Calculated properties

Compound & System & Theory & Result \\
\hline
the intermediate in the aqueous cleavage of the Si-Ge bond of SiH2(OH)-GeH3 (a cluster model of SiGe) by acid hydrolysis with H3O⁺ & 3 further explicit waters, etchant at 1 mol/L, direct path with no adduct; at this point: with the bond broken and a new group on the center & B3LYP-D4/C-PCM & Si-Ge distance (bond to the leaving group) 4.159 Å \\
first intermediate (INT1) of the Si(OH)F$_{2}$-GeH$_{3}$ + HF$_{2}$⁻ reaction in water (Si–Ge bond cleavage, cluster model of SiGe) & 3 further explicit waters, etchant at 1 mol/L, associative path; at this point: adduct & B3LYP-D4/C-PCM & Si-Ge distance (bond to the leaving group) 2.395 Å \\
intermediate in the aqueous oxidation of the Si-Ge bond of SiH2-Ge on an edge of a ten-atom cage cut from silicon and capped with H, as on a (100) face, with Si elsewhere (a cluster model of SiGe) by HO2⁻ & 3 further explicit waters, etchant at 1 mol/L, multistep oxidation; at this point: adduct & B3LYP-D4/C-PCM & Si-Ge distance (bond to the leaving group) 2.877 Å; Si-O distance (new bond) 1.783 Å; angle between the new bond and the bond to the leaving group 178 degrees \\
TS3 structure on the aqueous-phase pathway for Si–Ge scission of Si(GeH$_{3}$)(OH)F-GeH$_{3}$ (a molecular model of SiGe) by the HF$_{2}$⁻ anion & 3 further explicit waters, etchant at 1 mol/L, associative path; at this point: H transfer & B3LYP-D4/C-PCM & Si-Ge distance (bond to the leaving group) 4.153 Å; magnitude of the imaginary frequency 1102 cm-1 \\
the intermediate in the aqueous oxidation of the Si-Ge bond of Si(OH)2-Ge on an edge of a ten-atom cage cut from silicon and capped with H, as on a (100) face, with Si elsewhere (a cluster model of SiGe) by HO2⁻ & 3 further explicit waters, etchant at 1 mol/L, multistep oxidation; at this point: adduct & B3LYP-D4/C-PCM & Si-Ge distance (bond to the leaving group) 2.584 Å \\
second transition state in the aqueous oxidation of the Si-Ge bond of SiH(GeH3)2-GeH3 (a cluster model of SiGe) by H2O2 with NH3 & 3 further explicit waters, etchant at 1 mol/L, its parts already together, multistep oxidation; at this point: Ge-O forms, Si-Ge breaks and O-O breaks & B3LYP-D4/C-PCM & Si-Ge distance (bond to the leaving group) 2.530 Å; magnitude of the imaginary frequency 452 cm-1 \\
first intermediate for cleavage by aqueous F⁻ of the Si–Ge bond joining SiH$_{2}$(GeH$_{3}$) to GeH$_{3}$ in a SiGe cluster model & 1 further explicit water, etchant at 1 mol/L, associative path; at this point: adduct & B3LYP-D4/C-PCM & Si-Ge distance (bond to the leaving group) 2.395 Å; Si-F distance (new bond) 1.825 Å; angle between the new bond and the bond to the leaving group 92 degrees \\
SiH(GeH$_{3}$)(OH)-GeH$_{3}$ (SiGe cluster model) + HF + H$_{3}$O⁺ at TS1 of aqueous Si-Ge bond cleavage & 3 further explicit waters, etchant at 1 mol/L, its parts already together, associative path; at this point: Si-F forms and 2 H transfers & B3LYP-D4/C-PCM & Si-Ge distance (bond to the leaving group) 2.391 Å; magnitude of the imaginary frequency 169 cm-1; Si-F distance (forming bond) 2.314 Å; angle between the forming bond and the bond to the leaving group 82 degrees \\
first transition state in the aqueous oxidation of the Si-Ge bond of SiH(OH)2-GeH3 (a cluster model of SiGe) by H2O2 with NH3 & 3 further explicit waters, etchant at 1 mol/L, its parts already together, multistep oxidation; at this point: Si-O forms and H transfer & B3LYP-D4/C-PCM & Si-Ge distance (bond to the leaving group) 2.395 Å; magnitude of the imaginary frequency 439 cm-1; Si-O distance (forming bond) 2.184 Å; angle between the forming bond and the bond to the leaving group 80 degrees \\
TS2 of the OH⁻-mediated Si-Ge bond cleavage with N(CH$_{3}$)$_{4}$⁺ in water for the SiGe model cluster SiH(GeH$_{3}$)(OH)-GeH$_{3}$ & 3 further explicit waters, etchant at 1 mol/L, its parts already together, associative path; at this point: Si-Ge breaks & B3LYP-D4/C-PCM & Si-Ge distance (bond to the leaving group) 3.044 Å; magnitude of the imaginary frequency 49 cm-1 \\
first transition state in the aqueous cleavage of the Si-Ge bond of Si(OH)-Ge at a corner of a ten-atom cage cut from silicon and capped with H, as on a (111) face, with Si elsewhere (a cluster model of SiGe) by water & 3 further explicit waters, in pure water, direct path with no adduct; at this point: Si-O forms, Si-Ge breaks and H transfer & B3LYP-D4/C-PCM & Si-Ge distance (bond to the leaving group) 2.782 Å; magnitude of the imaginary frequency 581 cm-1; Si-O distance (forming bond) 1.838 Å; angle between the forming bond and the bond to the leaving group 176 degrees \\
the second intermediate in the aqueous cleavage of the Si-Ge bond of SiH(OH)2-GeH3 (a cluster model of SiGe) by HF with H3O⁺ & 3 further explicit waters, etchant at 1 mol/L, its parts already together, associative path; at this point: with the bond broken and a new group on the center & B3LYP-D4/C-PCM & Si-Ge distance (bond to the leaving group) 4.248 Å; Si-F distance (new bond) 1.612 Å; angle between the new bond and the bond to the leaving group 79 degrees \\